Simulation summary

r²SCAN run on Th2TiAl3 (space group R-3m) finished: modulus of elasticity in shear = 56 GPa, E = 139 GPa
r²SCAN run on orthorhombic H1 Hf1 Pd1 (space group Cmcm) finished: modulus of elasticity in shear = 30 GPa, E = 86 GPa
r²SCAN run on orthorhombic As3 Ge3 Rb1 (space group Pnma) finished: modulus of elasticity in shear = 12 GPa, E = 28 GPa
r2SCAN+rVV10 run on Y2PbTe (space group I41/amd) finished: modulus of elasticity in shear = 36 GPa, E = 90 GPa
r²SCAN run on monoclinic Ca1 Cu2 Mg2 (space group C2/m) finished: modulus of elasticity in shear = 22 GPa, E = 57 GPa
r2SCAN+rVV10 run on orthorhombic Ba2 P2 Zn1 (space group Ibam) finished: modulus of elasticity in shear = 23 GPa, E = 59 GPa
r2SCAN+U run on monoclinic Fe2 O4 Sr1 (space group P21/c) finished: modulus of elasticity in shear = 32 GPa, E = 86 GPa
r2SCAN+U run on Rb2Mn(HPO4)(H2PO4)F2 (space group P21) finished: modulus of elasticity in shear = 20 GPa, E = 50 GPa
r2SCAN+rVV10 run on orthorhombic C2 La1 Na1 O6 (space group Pmc21) finished: modulus of elasticity in shear = 24 GPa, E = 62 GPa
r²SCAN run on monoclinic C5 Ca4 Ni3 (space group C2/m) finished: modulus of elasticity in shear = 35 GPa, E = 93 GPa
r²SCAN run on Th5AsS4 (space group Immm) finished: modulus of elasticity in shear = 41.4 GPa, E = 111 GPa
r2SCAN+rVV10 run on monoclinic Bi2 F7 Tl1 (space group P21/c) finished: modulus of elasticity in shear = 11 GPa, E = 30 GPa